Relaxed structures from a DFT study of Ga on Hf's site near the interface of amorphous HfO2 on amorphous InGa3Zn2O8

They can include metastable forms and reference structures, such as a clean host or a free molecule. Learned potentials proposed many of the starting structures, and made any amorphous part.

A periodic cell (Ga31Hf39In10O160Zn20, net moment 1 μB), relaxed in HSE06:
260
Lattice="11 0 0 0 11 0 0 0 25.96" pbc="T T T"
Ga 0.787 4.877 0.148
O 0.652 1.35 0.364
O 6.061 8.883 0.457
Ga 1.821 9.309 0.524
O 4.214 0.06 0.609
O 3.466 8.361 0.735
O 4.494 5.46 0.81
Zn 4.741 1.941 0.936
O 10.22 5.862 0.938
O 0.406 8.128 0.892
In 9.778 2.403 1.096
O 7.696 10.032 1.17
O 1.785 5.482 1.63
Zn 7.285 0.922 1.68
O 7.167 5.773 1.721
Zn 6.985 7.773 1.841
Ga 4.718 9.686 1.847
In 9.837 9.732 1.823
O 1.12 10.349 1.931
Ga 1.444 1.269 2.11
Zn 5.682 4.488 2.127
O 3.165 2.044 2.171
O 6.212 2.578 2.162
In 3.525 6.693 2.288
Ga 0.539 6.758 2.27
O 8.905 7.799 2.315
O 9.335 0.776 2.398
O 0.58 2.978 2.395
Ga 8.898 5.572 2.512
O 8.919 3.679 2.552
Zn 2.623 3.839 2.715
O 5.871 0.002 2.899
O 5.199 7.936 2.865
O 1.829 7.82 3.048
O 3.515 10.091 3.299
O 4.202 4.898 3.424
O 10.596 5.778 3.522
Zn 4.114 0.939 3.612
Ga 1.738 9.625 3.65
Zn 7.585 2.832 3.652
Ga 0.145 4.038 3.875
O 1.21 0.688 4.047
O 10.169 9.612 3.967
O 8.191 6.01 4.281
Ga 6.747 10.613 4.444
In 10.102 0.726 4.466
In 8.955 7.949 4.488
O 1.866 4.235 4.577
Ga 5.339 7.817 4.713
O 7.012 8.84 4.684
O 8.031 0.946 4.904
O 10.247 2.913 5.019
O 3.444 6.888 4.956
O 6.606 3.553 5.087
O 3.724 1.873 5.213
Ga 3.421 5.051 5.172
O 1.631 9.276 5.5
Ga 7.207 5.181 5.551
O 5.894 6.42 5.738
O 5.886 0.217 5.952
In 1.924 1.244 5.977
Zn 5.058 2.873 6.133
Ga 2.742 8.022 6.175
O 9.721 7.874 6.425
O 4.551 8.688 6.36
O 10.803 0.297 6.521
Zn 0.005 9.307 6.595
Ga 7.46 1.092 6.739
Ga 10.452 3.362 6.788
O 4.047 4.478 6.831
Ga 4.743 10.383 7.093
O 1.056 2.597 7.301
O 10.547 5.107 7.29
O 7.954 5.171 7.263
Zn 5.657 7.244 7.419
O 3.017 10.989 7.366
O 6.319 2.302 7.555
O 9.089 2.295 7.56
Ga 9.126 6.596 7.604
O 1.995 7.454 7.741
O 8.303 10.737 7.763
Ga 9.922 0.595 8.181
O 7.4 7.639 8.233
Zn 0.908 5.88 8.297
O 0.382 9.823 8.637
O 5.771 10.396 8.599
In 7.691 3.592 8.665
Ga 4.217 4.662 8.755
Ga 7.439 9.41 8.846
O 4.527 6.65 8.883
Ga 2.186 10.34 8.885
Zn 1.773 2.654 9.014
Zn 5.472 1.531 9.175
O 3.767 2.88 9.165
O 10.188 6.888 9.201
O 6.018 4.639 9.547
Ga 2.833 7.389 9.46
O 2.354 5.473 9.612
O 3.437 9.178 9.586
O 1.947 0.777 9.963
O 9.889 0.982 10.012
Ga 10.714 8.697 9.995
O 7.166 2.067 10.094
O 8.94 9.316 10.122
In 6.313 6.642 10.19
O 8.856 4.166 10.443
O 6.414 8.836 10.477
O 1.313 7.842 10.607
Ga 9.543 5.875 10.677
Ga 4.851 9.887 10.671
O 4.819 0.707 10.769
O 1.113 3.154 10.752
Ga 8.306 0.953 11.009
Zn 0.469 0.465 11.12
In 3.309 2.003 11.202
O 8.135 6.863 11.173
Ga 1.832 4.804 11.414
Zn 7.23 3.496 11.563
O 3.526 4.024 11.713
O 10.96 5.335 11.7
Ga 7.942 8.819 11.676
O 5.088 6.671 11.875
O 0.084 9.621 11.858
In 10.271 3.173 12.046
O 7.691 10.702 12.203
O 4.509 9.376 12.386
O 8.358 2.12 12.498
Ga 4.718 5.062 12.549
Ga 1.118 8.055 12.498
O 10.984 1.316 12.806
O 2.099 6.342 12.834
O 2.812 0.973 12.93
O 6.226 4.131 12.998
Zn 5.686 8.066 13.192
O 1.27 3.74 13.332
O 10.583 7.421 13.42
O 7.592 8.259 13.366
Zn 10.389 10.45 13.464
Zn 3.443 10.24 13.62
O 9.705 4.219 13.839
Hf 0.248 5.541 13.884
Hf 7.408 0.826 14.089
Hf 1.549 1.956 14.104
O 2.092 8.638 14.067
O 4.304 5.263 14.397
Zn 8.91 7.482 14.538
O 5.718 2.058 14.741
Hf 3.171 6.947 14.719
O 8.931 10.72 14.719
O 4.917 7.955 14.978
Hf 5.755 4.049 15.073
O 0.55 10.862 15.063
O 8.449 2.161 15.339
O 6.124 10.64 15.273
O 1.657 5.7 15.383
O 3.001 2.445 15.512
O 3.303 10.59 15.523
O 7.347 5.072 15.63
O 10.081 5.965 15.636
O 0.355 2.282 15.737
Hf 9.155 4.099 15.843
Hf 9.937 0.894 16.096
Hf 4.592 1.001 16.119
O 7.959 7.923 16.171
Hf 1.57 9.492 16.157
Hf 6.158 8.88 16.437
O 2.7 7.706 16.612
O 10.992 8.144 16.726
O 5.418 4.019 17.08
O 10.957 4.16 17.105
Hf 0.675 6.237 17.098
Hf 1.811 3.029 17.153
O 10.095 10.422 17.483
O 5.935 1.245 17.61
O 5.487 7.206 17.58
O 8.452 4.325 17.767
Hf 9.125 8.531 17.758
O 3.49 1.929 17.892
O 9.531 1.894 17.864
Hf 6.846 5.634 17.857
O 4.928 9.732 17.914
O 7.476 9.724 17.905
O 2.152 10.126 17.893
O 2.171 4.87 18.025
Hf 3.682 8.099 18.447
O 1.047 1.782 18.531
O 8.228 6.891 18.726
Hf 5.258 2.859 18.82
Hf 10.055 3.709 18.944
O 10.746 5.818 18.945
O 1.659 7.555 19.014
Hf 10.095 0.475 19.221
Hf 6.413 10.987 19.212
Hf 2.682 0.533 19.309
O 6.178 4.731 19.52
O 10.125 8.484 19.567
O 3.83 6.455 19.685
O 6.909 2.125 19.794
Hf 1.771 5.667 19.936
O 4.625 0.975 19.964
O 3.258 9.45 20.096
O 8.382 10.853 20.095
O 0.782 10.832 20.179
O 0.753 3.927 20.318
O 9.902 2.115 20.425
O 8.904 4.593 20.376
O 4.208 3.505 20.475
Hf 9.438 6.589 20.491
Hf 0.96 8.823 20.533
O 6.15 9.828 20.929
O 2.375 1.655 21.104
Hf 7.468 3.415 21.237
Hf 4.688 5.391 21.268
O 0.384 6.84 21.294
O 8.037 7.779 21.373
Hf 0.566 2.303 21.509
O 2.627 5.666 21.783
Hf 8.128 9.725 21.795
Hf 4.383 9.14 21.855
Hf 4.167 2.102 22.047
O 5.263 7.277 22.008
O 10.29 9.518 21.951
O 6.58 5.038 22.093
O 2.253 8.504 22.177
O 4.214 0.044 22.518
O 6.173 2.249 22.487
O 9.073 5.886 22.628
O 8.617 2.896 22.851
O 4.209 4.068 22.96
Hf 7.16 6.84 23.023
O 0.445 3.503 23.096
Hf 1.578 6.838 23.097
O 0.447 0.976 23.217
O 7.105 8.893 23.482
O 8.716 10.843 23.472
Hf 9.636 4.368 23.788
Hf 10.714 10.188 23.766
O 3.123 1.756 24.013
O 0.283 8.227 24.003
O 4.334 9.013 23.995
Hf 7.033 2.349 24.377
O 0.214 5.83 24.509
O 3.003 6.479 24.505
Hf 1.244 2.236 24.65
O 5.65 6.292 24.577
Hf 3.889 10.909 24.552
O 6.053 0.447 24.656
O 7.955 4.122 24.942
Hf 4.083 4.634 24.883
O 8.253 6.968 24.899
O 1.887 10.265 24.926
Ga 4.39 7.602 25.143
Hf 7.519 10.138 25.052
O 5.384 3.095 25.385
O 2.261 3.892 25.411
Hf 10.104 7.398 25.413
O 10.604 3.506 25.5
O 9.632 9.531 25.512
O 8.179 1.401 25.837
Zn 7.084 5.606 25.791

A periodic cell (Ga31Hf39In10O160Zn20, net moment 1 μB), relaxed in HSE06:
260
Lattice="11 0 0 0 11 0 0 0 25.96" pbc="T T T"
Ga 0.887 4.879 0.12
O 6.037 8.476 0.092
O 0.672 1.374 0.391
Ga 1.788 9.368 0.554
O 4.271 0.064 0.655
O 4.373 5.899 0.7
O 10.292 5.856 0.915
O 0.377 8.178 0.891
O 3.402 8.478 0.902
Zn 4.809 1.956 0.988
In 9.796 2.461 1.11
O 7.733 9.951 1.251
O 1.871 5.559 1.604
Zn 7.316 0.828 1.652
Zn 6.987 7.923 1.723
O 7.056 5.736 1.771
In 9.781 9.782 1.788
Ga 4.511 9.743 1.985
O 1.059 10.404 1.953
Ga 1.45 1.301 2.125
O 3.184 2.065 2.188
O 6.3 2.495 2.239
Ga 0.516 6.776 2.228
O 8.896 7.719 2.321
O 0.618 3.034 2.392
O 9.358 0.869 2.487
Ga 8.865 5.657 2.521
In 3.462 6.851 2.512
O 8.977 3.762 2.586
Zn 2.593 3.871 2.684
Zn 5.924 4.372 2.697
O 5.218 8.056 2.896
O 5.791 10.973 2.939
O 1.697 7.86 3.139
O 4.186 4.929 3.378
O 3.377 10.146 3.425
O 10.598 5.825 3.522
Zn 4.095 0.98 3.649
Zn 7.796 2.697 3.702
Ga 1.561 9.67 3.703
Ga 0.094 4.072 3.854
O 10.256 9.613 3.927
O 1.196 0.749 4.087
O 8.207 6.05 4.312
Ga 6.748 10.644 4.431
In 10.119 0.731 4.499
In 9.042 7.953 4.476
O 1.839 4.259 4.564
Ga 5.471 7.906 4.727
O 7.113 8.896 4.726
O 6.527 3.687 4.828
O 8.029 0.978 4.933
O 3.423 6.883 4.899
O 10.196 2.951 5.018
O 3.73 1.939 5.233
Ga 3.388 5.048 5.165
Ga 7.211 5.21 5.542
O 1.608 9.308 5.564
O 5.889 6.448 5.717
O 5.882 0.219 5.952
In 1.948 1.263 5.996
Zn 5.101 2.931 6.084
Ga 2.742 8.028 6.126
O 4.562 8.688 6.33
O 9.736 7.883 6.44
O 10.8 0.305 6.549
Zn 0.019 9.301 6.685
Ga 7.438 1.052 6.772
Ga 10.453 3.38 6.785
O 4.075 4.514 6.809
Ga 4.742 10.375 7.092
O 7.946 5.157 7.241
O 1.063 2.627 7.293
O 10.535 5.122 7.294
O 3.034 0.008 7.377
Zn 5.646 7.228 7.419
O 6.341 2.349 7.496
O 9.102 2.311 7.575
Ga 9.123 6.597 7.601
O 2.032 7.433 7.711
O 8.316 10.734 7.774
Ga 9.917 0.629 8.19
O 7.403 7.627 8.218
Zn 0.914 5.891 8.281
O 5.794 10.409 8.578
In 7.704 3.596 8.668
Ga 4.211 4.661 8.748
O 0.41 9.8 8.66
Ga 7.446 9.395 8.843
O 4.535 6.647 8.886
Ga 2.204 10.339 8.89
Zn 1.773 2.652 9.012
Zn 5.455 1.563 9.148
O 3.774 2.872 9.138
O 10.193 6.883 9.204
Ga 2.843 7.385 9.445
O 6.017 4.631 9.53
O 2.363 5.458 9.59
O 3.458 9.174 9.573
O 1.944 0.776 9.961
O 9.894 0.974 10.02
Ga 10.723 8.682 10.011
O 7.165 2.049 10.063
O 8.943 9.306 10.117
In 6.314 6.627 10.193
O 8.857 4.156 10.436
O 6.416 8.825 10.461
O 1.335 7.82 10.602
O 4.814 0.706 10.738
Ga 9.55 5.861 10.677
Ga 4.863 9.888 10.671
O 1.121 3.144 10.75
Ga 8.298 0.937 10.999
Zn 0.474 0.44 11.124
In 3.304 1.991 11.206
O 8.138 6.851 11.161
Ga 1.837 4.799 11.402
Zn 7.242 3.476 11.556
O 3.53 4.012 11.69
O 10.965 5.314 11.696
Ga 7.944 8.806 11.669
O 0.087 9.589 11.849
O 5.088 6.658 11.873
In 10.285 3.144 12.051
O 7.682 10.686 12.192
O 4.534 9.378 12.385
O 8.365 2.101 12.482
Ga 4.719 5.045 12.54
Ga 1.13 8.022 12.497
O 10.991 1.283 12.809
O 2.104 6.307 12.825
O 2.815 0.944 12.923
O 6.22 4.101 12.976
Zn 5.694 8.051 13.189
O 1.271 3.704 13.338
O 10.593 7.393 13.416
O 7.602 8.24 13.357
Zn 10.396 10.416 13.465
Zn 3.452 10.214 13.626
O 9.708 4.191 13.829
Hf 0.254 5.509 13.885
Hf 7.412 0.791 14.09
Hf 1.56 1.923 14.114
O 2.108 8.606 14.053
O 4.306 5.233 14.384
Zn 8.918 7.455 14.532
O 5.727 2.017 14.725
Hf 3.179 6.917 14.719
O 8.935 10.681 14.717
O 4.923 7.927 14.967
Hf 5.752 4.008 15.058
O 0.55 10.812 15.059
O 8.464 2.122 15.336
O 6.133 10.607 15.267
O 1.663 5.671 15.379
O 3.016 2.417 15.511
O 3.303 10.564 15.525
O 7.345 5.037 15.611
O 10.086 5.928 15.631
O 0.376 2.22 15.753
Hf 9.153 4.066 15.836
Hf 9.942 0.848 16.106
Hf 4.603 0.968 16.124
O 7.96 7.876 16.162
Hf 1.572 9.45 16.158
Hf 6.165 8.846 16.433
O 2.709 7.676 16.603
O 10.999 8.1 16.719
O 5.413 3.953 17.043
O 10.961 4.115 17.094
Hf 0.685 6.191 17.102
Hf 1.824 2.983 17.166
O 10.105 10.377 17.493
O 5.953 1.204 17.612
O 5.489 7.182 17.564
O 8.45 4.276 17.75
Hf 6.855 5.616 17.821
Hf 9.134 8.481 17.753
O 9.533 1.84 17.877
O 3.503 1.867 17.891
O 4.935 9.712 17.902
O 7.485 9.678 17.898
O 2.156 10.075 17.895
O 2.174 4.824 18.027
Hf 3.679 8.079 18.448
O 1.059 1.751 18.55
O 8.241 6.84 18.705
Hf 5.277 2.828 18.808
Hf 10.057 3.656 18.936
O 10.754 5.763 18.942
O 1.656 7.508 19.001
Hf 10.076 0.418 19.242
Hf 6.408 10.928 19.209
Hf 2.687 0.479 19.317
O 6.102 4.745 19.445
O 10.128 8.429 19.557
O 3.829 6.433 19.664
O 6.914 2.093 19.808
Hf 1.774 5.623 19.948
O 4.637 0.924 19.983
O 3.27 9.413 20.091
O 8.362 10.8 20.102
O 0.776 10.784 20.176
O 0.752 3.88 20.326
O 8.889 4.532 20.346
O 9.89 2.07 20.445
O 4.197 3.431 20.439
Hf 9.456 6.519 20.489
Hf 0.959 8.771 20.523
O 6.137 9.739 20.9
O 2.384 1.572 21.127
Hf 4.738 5.326 21.172
Hf 7.561 3.279 21.293
O 0.407 6.799 21.297
O 8.044 7.679 21.356
Hf 0.582 2.252 21.517
O 2.663 5.627 21.773
Hf 8.081 9.629 21.79
Hf 4.389 9.043 21.893
O 10.26 9.471 21.928
Hf 4.219 1.988 22.009
O 6.62 4.924 22.014
O 5.276 7.169 22.003
O 2.28 8.47 22.145
O 6.22 2.168 22.53
O 4.279 10.963 22.542
O 9.109 5.785 22.601
O 8.698 2.79 22.904
O 4.23 3.978 22.884
Hf 7.179 6.701 23.014
O 0.517 3.451 23.102
Hf 1.662 6.818 23.113
O 0.416 0.94 23.24
O 7.052 8.744 23.424
O 8.629 10.721 23.478
Hf 10.632 10.159 23.734
Hf 9.705 4.314 23.805
O 3.186 1.699 24.002
O 0.339 8.232 23.994
O 4.271 8.925 24.011
Hf 7.107 2.258 24.433
O 0.287 5.811 24.479
O 5.724 6.044 24.529
O 3.105 6.454 24.492
Hf 3.931 10.834 24.583
O 6.122 0.348 24.749
Hf 1.31 2.176 24.659
Hf 4.161 4.572 24.717
O 8.019 4.066 24.936
O 8.312 6.868 24.876
O 1.919 10.325 24.969
Hf 7.425 9.858 25.11
Ga 4.571 7.557 25.27
O 5.434 3.102 25.423
O 2.35 3.862 25.418
Hf 10.151 7.371 25.381
O 10.689 3.512 25.506
O 9.574 9.443 25.466
Zn 7.151 5.513 25.84
O 8.256 1.472 25.922

A periodic cell (Ga31Hf39In10O160Zn20, net moment 1 μB), relaxed in HSE06:
260
Lattice="11 0 0 0 11 0 0 0 25.96" pbc="T T T"
O 6.26 8.459 0.021
Ga 0.804 4.869 0.157
O 0.616 1.349 0.371
Ga 1.827 9.311 0.539
O 4.288 0.01 0.649
O 4.524 5.562 0.783
O 3.498 8.425 0.804
Zn 4.715 1.938 0.939
O 0.442 8.112 0.875
O 10.221 5.865 0.952
In 9.736 2.39 1.092
O 7.458 9.938 1.17
O 1.794 5.49 1.636
Zn 7.2 0.867 1.658
O 7.184 5.821 1.707
Zn 7.009 7.861 1.788
In 9.814 9.756 1.794
O 1.087 10.364 1.925
Ga 4.522 9.759 2.044
Ga 1.41 1.28 2.119
Zn 5.69 4.525 2.08
O 3.14 2.044 2.171
O 6.181 2.59 2.152
In 3.515 6.731 2.291
Ga 0.53 6.76 2.271
O 8.928 7.867 2.317
O 9.263 0.736 2.406
O 0.555 2.99 2.397
O 8.88 3.663 2.546
Ga 8.89 5.548 2.509
Zn 2.621 3.857 2.704
O 5.207 8.055 2.837
O 5.777 0.042 2.98
O 1.793 7.832 3.078
O 4.212 4.929 3.394
O 3.368 10.157 3.437
O 10.581 5.777 3.522
Zn 7.526 2.834 3.633
Zn 4.058 1.007 3.679
Ga 1.553 9.63 3.698
Ga 0.154 4.048 3.886
O 10.3 9.605 3.953
O 1.158 0.735 4.06
O 8.186 6.033 4.263
In 10.075 0.745 4.473
In 8.995 7.96 4.471
Ga 6.727 10.638 4.476
O 1.878 4.284 4.559
Ga 5.37 7.855 4.704
O 7.046 8.87 4.681
O 8.019 0.958 4.921
O 3.477 6.93 4.918
O 10.24 2.936 5.027
O 6.592 3.566 5.093
Ga 3.44 5.087 5.152
O 3.675 1.935 5.266
Ga 7.213 5.195 5.537
O 1.607 9.293 5.556
O 5.908 6.446 5.717
O 5.87 0.248 5.979
In 1.889 1.231 6.002
Zn 5.041 2.911 6.164
Ga 2.758 8.045 6.157
O 9.712 7.889 6.422
O 4.567 8.709 6.355
O 10.781 0.305 6.532
Zn 0.002 9.307 6.656
Ga 7.449 1.12 6.758
Ga 10.437 3.385 6.795
O 4.047 4.535 6.826
Ga 4.736 10.395 7.115
O 1.028 2.603 7.317
O 10.542 5.13 7.29
O 7.949 5.187 7.255
O 3.012 0 7.38
Zn 5.661 7.246 7.411
O 6.308 2.332 7.568
O 9.07 2.317 7.561
Ga 9.116 6.615 7.607
O 2.019 7.453 7.725
O 8.292 10.761 7.774
Ga 9.907 0.628 8.185
O 7.402 7.654 8.229
Zn 0.914 5.899 8.284
O 5.768 10.409 8.616
In 7.68 3.619 8.673
O 0.39 9.823 8.651
Ga 4.204 4.688 8.759
O 4.534 6.675 8.883
Ga 7.438 9.422 8.85
Ga 2.187 10.351 8.9
Zn 1.771 2.669 9.017
Zn 5.464 1.561 9.186
O 3.762 2.899 9.154
O 10.19 6.903 9.199
O 6.008 4.658 9.546
Ga 2.84 7.405 9.453
O 2.362 5.484 9.603
O 3.441 9.192 9.592
O 1.943 0.792 9.969
O 9.891 0.999 10.015
Ga 10.715 8.704 10.007
O 7.166 2.084 10.098
O 8.941 9.331 10.121
In 6.312 6.656 10.194
O 8.857 4.178 10.439
O 6.418 8.845 10.478
O 1.321 7.845 10.604
Ga 9.548 5.884 10.675
Ga 4.86 9.906 10.671
O 4.813 0.726 10.77
O 1.122 3.168 10.759
Ga 8.304 0.965 11.009
Zn 0.467 0.47 11.125
In 3.302 2.019 11.206
O 8.139 6.873 11.167
Ga 1.838 4.825 11.411
Zn 7.246 3.505 11.575
O 3.529 4.038 11.706
O 10.965 5.344 11.697
Ga 7.945 8.829 11.675
O 5.09 6.682 11.879
O 0.086 9.623 11.851
In 10.285 3.175 12.049
O 7.686 10.713 12.199
O 4.526 9.395 12.387
O 8.373 2.126 12.498
Ga 4.724 5.07 12.547
Ga 1.129 8.058 12.496
O 10.996 1.317 12.813
O 2.103 6.343 12.828
O 2.821 0.979 12.932
O 6.225 4.133 12.997
Zn 5.694 8.078 13.193
O 1.271 3.743 13.341
O 10.592 7.43 13.417
O 7.6 8.268 13.362
Zn 10.397 10.445 13.466
Zn 3.451 10.244 13.624
O 9.706 4.227 13.828
Hf 0.252 5.547 13.883
Hf 7.413 0.825 14.09
Hf 1.564 1.962 14.11
O 2.106 8.64 14.058
O 4.301 5.266 14.392
Zn 8.92 7.494 14.534
O 5.729 2.053 14.735
Hf 3.178 6.952 14.718
O 8.933 10.715 14.717
O 4.924 7.957 14.976
Hf 5.742 4.043 15.072
O 0.547 10.838 15.061
O 8.466 2.159 15.335
O 6.131 10.639 15.277
O 1.661 5.709 15.379
O 3.023 2.459 15.51
O 3.304 10.597 15.525
O 7.334 5.072 15.623
O 10.081 5.969 15.629
O 0.389 2.244 15.756
Hf 9.144 4.108 15.829
Hf 9.943 0.882 16.097
Hf 4.598 1.003 16.12
O 7.966 7.93 16.16
Hf 1.576 9.489 16.164
Hf 6.164 8.877 16.438
O 2.712 7.709 16.611
O 0.001 8.136 16.726
O 5.413 3.992 17.07
O 10.958 4.152 17.081
Hf 0.681 6.228 17.096
Hf 1.822 3.022 17.159
O 10.101 10.413 17.486
O 5.937 1.236 17.616
O 5.493 7.196 17.576
O 8.451 4.303 17.747
Hf 6.849 5.623 17.849
Hf 9.132 8.521 17.756
O 3.489 1.912 17.895
O 9.535 1.876 17.868
O 4.934 9.721 17.92
O 7.48 9.712 17.91
O 2.147 10.138 17.895
O 2.169 4.858 18.027
Hf 3.691 8.084 18.451
O 1.045 1.802 18.558
O 8.244 6.87 18.7
Hf 5.26 2.851 18.827
Hf 10.062 3.684 18.925
O 10.759 5.797 18.938
O 1.665 7.541 19.006
Hf 10.099 0.461 19.228
Hf 6.41 10.972 19.213
Hf 2.679 0.529 19.323
O 6.14 4.733 19.493
O 10.136 8.471 19.562
O 3.825 6.436 19.679
O 6.907 2.11 19.805
Hf 1.776 5.658 19.947
O 4.622 0.963 19.976
O 3.263 9.433 20.095
O 8.384 10.841 20.089
O 0.786 10.82 20.18
O 0.742 3.928 20.338
O 8.882 4.561 20.32
O 9.89 2.104 20.438
O 4.191 3.481 20.472
Hf 9.463 6.548 20.472
Hf 0.97 8.808 20.53
O 6.155 9.809 20.924
O 2.365 1.644 21.128
Hf 4.702 5.362 21.245
Hf 7.522 3.357 21.257
O 0.406 6.838 21.296
O 8.056 7.742 21.328
Hf 0.558 2.306 21.524
O 2.641 5.662 21.794
Hf 8.136 9.684 21.769
Hf 4.393 9.114 21.865
O 10.299 9.51 21.945
O 5.279 7.245 21.973
Hf 4.172 2.08 22.053
O 6.596 4.984 22.053
O 2.27 8.504 22.178
O 4.212 0.022 22.528
O 6.183 2.223 22.503
O 9.098 5.805 22.535
O 8.639 2.867 22.891
O 4.214 4.049 22.957
Hf 7.183 6.778 22.963
O 0.439 3.49 23.122
Hf 1.628 6.846 23.12
O 0.438 0.963 23.233
O 7.122 8.825 23.417
O 8.702 10.791 23.469
Hf 9.629 4.38 23.821
Hf 10.684 10.186 23.759
O 3.128 1.731 24.032
O 0.293 8.238 24.009
O 4.338 8.987 23.995
Hf 7.032 2.313 24.398
O 0.251 5.828 24.514
O 5.695 6.214 24.505
O 3.061 6.519 24.527
Hf 3.901 10.878 24.56
O 6.054 0.399 24.656
Hf 1.249 2.228 24.661
O 8.361 6.812 24.779
Hf 4.104 4.653 24.862
O 7.955 4.073 24.974
Hf 7.471 10.029 25.029
O 1.909 10.277 24.955
Ga 4.53 7.608 25.205
O 5.372 3.082 25.395
O 2.281 3.89 25.418
Hf 10.132 7.384 25.411
O 10.61 3.512 25.525
O 9.577 9.495 25.543
Zn 7.108 5.611 25.775
O 8.156 1.372 25.879
